crystal  system  method  shortest distance from the molecule's O to the surface's W [Å]  shortest distance from the molecule's H to the surface's O [Å]  elongation of the molecule's most stretched O-H bond on adsorption [%]  net Bader charge of the adsorbed molecule [e]
bare (110) face of tungsten  H2O adsorbed on a full inhibitor layer of butanal (bound by butanal → C4H7O* + ½ H2; 4.0 per nm²), supercell area of 1.48 nm²  r²SCAN+rVV10  2.19  1.48  6  0.02